Within RPBE//rev-vdW-DF2, the reaction TaBr* + H* → Ta* + HBr* on N-terminated ε-TaN(10-11) (remark: this method puts whole depositions too far uphill) is found to have a ΔE_rxn (species adsorbed separately) of 3.34 eV.
a free-standing (112) film of 5 cation layers cut from tetragonal (P42/nmc) ZrO2 (indexed on a 3.6 × 3.6 × 5.2 Å cell, bare, held to its symmetry) was studied in PBEsol on r2SCAN+rVV10 geometries (remark: not checked against measurements; keeps its phase only while its symmetry is held), where its γ_surf (mean of both faces) equals 1.64 J/m², its energy measured from that of the bulk P21/c monoclinic structure equals 836.3 meV per cation and its vacuum-level difference ΔE_vac between the two sides (absolute value) equals 0.00 eV.
Within RPBE//PBE0-D3(BJ), the gas-phase reaction Al(EtCp)(CH3)2 → Al(EtCp)(CH3) + CH3 (remark: not checked against measurements) is found to have an enthalpy of reaction at 298 K of 272.7 kJ mol⁻¹.
triclinic IrTe2 [P-1] (r2SCAN structure, axes a < b < c) was studied in HSE06 + Boltzmann transport with a constant mean free path (remark: not checked against measurements; without dispersion, so weakly bound layers or chains may lie too far apart), where its transverse orbital magnetoresistance ratio averaged over three axes for field times mean free path of 100 T nm equals 2.9 %, its transverse orbital magnetoresistance ratio averaged over three axes for field times mean free path of 1000 T nm equals 71 %, its orbital contribution to the longitudinal magnetoresistance at Bλ = 100 T nm, averaged over x, y and z equals 1.6 % and its orbital contribution to the longitudinal magnetoresistance at Bλ = 1000 T nm, averaged over x, y and z equals 30 %.
One impact of a neutral 25 eV H atom on bare (-111)-oriented monoclinic HfO2 surface (normal incidence, impact parameters 0.80 Å to O (1.2 Å deep) and 1.59 Å to Hf (1.2 Å deep), slab at 0 K, depth measured from the topmost host atom, positive inward) was studied in r2SCAN molecular dynamics (remark: one trajectory, not a mean), where its slab kinetic energy at 31.6 fs equals 0.31 eV and its slab kinetic energy at 71.7 fs equals 0.66 eV.
Within RPBE on r2SCAN+rVV10 geometries, a short-circuited Pt(001)/PbTiO3(001)/Pt(001) capacitor with a tetragonal P4mm film (17 cation planes thick, ending in TiO2, fcc Pt strained to fit the film, abrupt single-domain model, with Nb in place of all the outermost cations at its top interface, at the bottom electrode) (remark: the same calculation in r2SCAN+rVV10 missed its lab check; includes any change in the interface's bonding) is found to have a switching-induced shift of the electron injection barrier (P away from minus toward the electrode) of 0.34 eV.
Titanium-site copper (Cu_Ti) in anatase titanium(IV) oxide (charge -2, spin 1/2, about C2v symmetry, nucleus: Ti with 6 O at 1.85 to 2.01 Å, 3.72 Å from the atom with the most spin, mean of 2 alike) was studied in DD-PBE0 on HSE06 geometries, where its integrated spin magnetization in the atom's Voronoi volume equals 0.010 electrons.
An O atom (bonded to 2 Zr at 1.99 to 2.16 Å and 1 Ti at 2.03 Å; 2.0 Å into the amorphous ZrO2 from the electrode's outer plane) in a stack of ZrO2 (amorphous) contacted on both sides by TiN(001) was studied in r2SCAN ΔSCF (remark: atoms' shifts narrowly missed their lab check; one small model of the interface; the stack has a lower, rebuilt form; the shift's zero is unsure by a few tenths of an eV), where its O 1s CLS vs. mean BE in a-ZrO2 at 3–5.5 Å from the metal equals -0.38 eV.
Within HSE06-D3(BJ)//r2SCAN+rVV10 with a ωB97M-V cluster correction, the etch step (*Si)GeCl3 + Cl(g) → *Si• + GeCl4(g) (Cl• breaking the last Ge-Si back bond, from the Ge side; once the site has reacted with 2 Cl2; Ge in place of the reacting Si atom) on Cl-terminated Si(100)-(2×1), one Cl per dimer atom (A = 1.18 nm² per surface cell) (remark: not checked against measurements; includes the strain of a crowded layer; without the halogen atom's spin-orbit coupling) is found to have an adsorption energy before reaction (negative if bound) of -0.22 eV.
gaseous Be(OH)2 (name: dihydroxoberyllium) was studied in binary-encounter-Bethe (BEB) theory on Hartree-Fock orbitals with an ωB97M-V threshold (remark: not checked against measurements), where its 100 eV total electron ionisation (EI) cross-section equals 5.29 Å², its 200 eV total electron ionisation (EI) cross-section equals 4.49 Å², its 500 eV total electron ionisation (EI) cross-section equals 2.79 Å² and its 1000 eV total electron ionisation (EI) cross-section equals 1.73 Å².
Within rev-vdW-DF2//r2SCAN+rVV10, the reaction N-H* + Ru(tmm)(CO)3 → N-Ru(CO)3(tmm·H)* (Ru(tmm)(CO)3 = tricarbonyl(trimethylenemethane)ruthenium) at a full inhibitor layer of butanoic acid (bound by nPrCOOH + NH2* → C4H7O2* + NH3; 4.3 per nm²) on amorphous Si3N4 with 4.3×10¹⁴ cm⁻² NH2 and 4.3×10¹⁴ cm⁻² NH (slab cell with a surface area of 1.16 nm²) (remark: not checked against measurements; from a constrained structure, not a true saddle; its edge-sharing tetrahedra may be unusually reactive; one patch of a glass that a learned potential made; the slab has a lower form; the true top may be higher) is found to have an ETS − E(separated reactants) of 2.16 eV, a surface reaction barrier starting from the adsorbed state of 2.67 eV and a change in transition-state energy due to the inhibitor (inhibited − uninhibited, most favorable site on each) of 1.78 eV.
Within harmonic transition-state theory on optB88-vdW//rev-vdW-DF2, the reaction Ti(N(CH3)2)2(NH2)Cl* → Ti(N(CH3)2)2(NH2)* + Cl* on N/Ti-terminated TiN(100) (remark: the same calculation in rev-vdW-DF2 missed its lab check on barriers; a lower minimum than the products' lies just after the saddle) is found to have a log10 of the backward rate constant in site⁻¹ s⁻¹ at 300 °C and unit coverages of 12.4.
The reaction C4H9S* → C4H8 + S* + H* at a full inhibitor layer of butanethiol (bound by BuSH + OH* → C4H9S* + H2O; 5.2 per nm²) on amorphous InGaZnO4 with 6.9×10¹⁴ OH/cm² (slab cell with a surface area of 1.16 nm²) was studied in r2SCAN+rVV10 (remark: this method missed its lab check on layers' densities and losses; one patch of a glass that a learned potential made; other bonds change too; the slab has a lower form), where its activation energy barrier equals 2.03 eV, its reaction energy with products adsorbed equals 0.37 eV, its reaction energy with products at infinite separation equals 0.78 eV and its desorption energy of the gaseous by-product equals 0.41 eV.
Within r2SCAN-D4//ωB97X-D3(BJ), the gas-phase dissociative ionization e⁻ + NMe3 → NMe2 + CH3⁺ + 2 e⁻ (parent molecule: trimethylamine) is found to have a thermodynamic energy threshold E_thr at 0 K of 13.05 eV.
the gas-phase dissociative ionization e⁻ + GeMe2(OMe)2 → GeMe(OMe)2⁺ + CH3 + 2 e⁻ was studied in ωB97M-V//ωB97X-D3(BJ) (remark: not checked against measurements), where its thermodynamic energy threshold E_thr at 0 K equals 10.03 eV.
An H atom (neighbours In at 1.90 Å (which has 5 O), In at 2.02 Å (5 O); nearest O at 2.52 and 2.56 Å) at interstitial H (charge -1; as H on metal; nearest metals In at 1.9 Å, In at 2.0 Å, In at 2.8 Å, In at 2.8 Å and In at 3.1 Å) in glassy In2O3 was studied in LAK on r2SCAN geometries (remark: such values missed their lab check, which had only other elements; a learned potential made the glass; usually not the lowest form at this charge; includes a lasting rearrangement of the glass; the sign means little, as η is near 1), where its C_Q (e²qQ/h) of ²H equals 0.034 MHz and its quadrupolar asymmetry parameter ηQ equals 0.90.
gaseous PdF3 (name: palladium trifluoride) was studied in ωB97X-D3(BJ), where its Hirshfeld charge of the palladium atom equals 0.96 e, its least positive Hirshfeld partial charge among the fluorine atoms equals -0.32 e, its most positive F net atomic charge by Hirshfeld partitioning equals -0.31 e, its Hirshfeld spin on Pd equals 0.68, its lowest Hirshfeld spin population among the fluorine atoms equals -0.01 and its highest Hirshfeld-partitioned spin population at a single F center equals 0.17.
Within a mean-field microkinetic model on rev-vdW-DF2 (worse than guessing on published processes), thermal ALD of CuAl2 on Al-terminated θ-CuAl2(001) from Cu(P(CH3)3)(acac), then Al(CH3CH(CH2)CH3)3 (doses: 10 Pa for 2 s then 100 Pa for 10 s, with 5 s purges, acac: acetylacetonate) (remark: this model missed its lab check; the precursor already loosens a ligand as it lands; the model has no sink for the precursor's carbon, so any that stays limits growth; saturation is unsure, as dense layers rebuild the surface; no growth of CuAl2, with solid Al2O3 favoured; that may be false, as this functional puts deposition too far uphill; the co-reactant alone keeps depositing its own metal; not yet steady) is found to have a net growth per cycle (GPC) of Al at 300 °C of 0.0078 atoms/nm² and a net growth per cycle (GPC) of Cu at 300 °C of 0.00 atoms/nm².
Within r2SCAN+rVV10, w-AlN:Lu with Lu at 16.7% of cation sites ((0001) monodomain film, in-plane biaxial strain 0%, a single quasi-random Al40Lu8N48 configuration) (remark: not checked against measurements) is found to have an elastic tensor component C11 of 335 GPa, an elastic tensor component C12 of 142 GPa, an elastic tensor component C13 of 122 GPa, an elastic tensor component C33 of 291 GPa and an elastic tensor component C44 of 103 GPa.
elemental potassium [Fm-3m, No. 225] was studied in RPBE + Boltzmann transport with electron-phonon scattering (remark: the same calculation in r2SCAN missed its lab check on Hall coefficients for a constant mean free path), where its ordinary RH (295 K, B → 0) equals -5.05 ×10⁻¹⁰ m³/C and its Hall mobility limited by electron-phonon scattering at T = 295 K equals 75 cm² V⁻¹ s⁻¹.
the gas-phase oxidative addition Rh(Me-amd)(CO)2 + NH3 → RhH(Me-amd)(NH2)(CO)2 (Me-amd: N,N'-dimethylacetamidinate) was studied in PW6B95-D3(BJ)//ωB97X-D3(BJ) (remark: the same calculation in ωB97M-V missed its lab check on activation energies), where its enthalpy of the singlet transition state relative to the separated reactants at 298 K equals 182.0 kJ mol⁻¹.
Within PBE0-D3(BJ)//ωB97X-D3(BJ), the gas-phase electron-impact dissociative ionization e + TeCl(NH2) → Te(NH2)⁺ + Cl + 2e (remark: not checked against measurements; a ground state's spin is unsure) is found to have a thermodynamic energy threshold E_thr at 0 K of 10.90 eV.
the gas-phase reaction SiH4 + NH3 → SiH3(NH2) + H2 was studied in PBE0-D3(BJ), where its modulus of the imaginary harmonic frequency of the transition structure equals 1365 cm⁻¹, its N···H separation in the TS structure for the bond undergoing scission equals 1.193 Å, its Si···H separation in the TS structure for the bond undergoing scission equals 1.882 Å, its length of the incipient H-H bond at the saddle point equals 1.169 Å and its Si-N distance of the forming bond at the TS equals 1.877 Å.
Within r2SCAN+rVV10, Si(OEt)4 adsorbed on bare Mo(110) (molecular adsorption, coverage 0.89 nm⁻²) (remark: partly dissociated, with a bond stretched by over 18%) is found to have a surface deformation energy of 0.20 eV, an adsorbate strain energy (distortion/interaction analysis) of 4.14 eV, an E_int between the deformed adsorbate and surface of -6.67 eV and a nonlocal dispersion contribution to the adsorption energy of -1.12 eV.